First-principles data

When Ca8ZnCd3Si4 (space group Pm-3m) is calculated with DFT-r2SCAN, the mixing energy relative to Ca2ZnSi and Ca2CdSi in the Fm-3m structure is 0.524 meV per atom.